Simulation summary

Q: What does DFT-r2SCAN give for a sheet of MoTe$_2$?
A: The IP is 5.0 eV.

Task: estimate the PBE+D3(BJ) result for a sheet of InS.
Answer: IP 6.4 eV

Q: What does HSEsol give for a sheet of BiSbTe3 (remark: doubtful)?
A: The IP is 5.5 eV.

Task: estimate the WC result for a sheet of MoS$_2$ (bilayer, 180° twist, S on top of S).
Answer: IP 5.7 eV